First-principles data

| Formula | Symmetry | Case | Functional | Result |
|---|---|---|---|---|
| HfZrTa₂Se₈ | C2/m | two-dimensional (2D) nanosheet, 2 layers thick | optB88-vdW | N(E) within ~0.2 eV of EF 0.383 states/eV per atom |
| Mg₄CuZn | I422 | (100) slab, 13.1 Å slab | r2SCAN meta-GGA | N(E) within ~0.2 eV of EF 0.403 states/eV per atom |
| Ba₆PdAg₅ | Cmmm | (010) slab, 16.7 Å slab | r2SCAN meta-GGA | N(E) within ~0.2 eV of EF 0.898 states/eV per atom |
| HfAl | - | slab model of the (110) surface, thickness: approx. 12 Å | rev-vdW-DF2 | N(E) within ~0.2 eV of EF 0.924 states/eV per atom |
| Co₂PdNi | P6̄m2 | (112̄0) slab, 3.8 Å slab | r²SCAN+SOC | N(E) within ~0.2 eV of EF 0.939 states/eV per atom; largest on-site spin moment 2.128 μB; magnitude of the largest atomic orbital magnetic moment 0.086 μB |
| Zr₆B₂CS₃ | C2/m | (100) slab, 22.5 Å slab | r2SCAN meta-GGA | N(E) within ~0.2 eV of EF 0.308 states/eV per atom |
| ZrRhCuSi₂ | I4̄m2 | - | DFT-LDA | N(E) within ~0.2 eV of EF 0.510 states/eV per atom |
| La₃Cu₂Zn | P4/mmm | (110) slab, 7.7 Å slab | r²SCAN+D4+SOC | N(E) within ~0.2 eV of EF 0.939 states/eV per atom |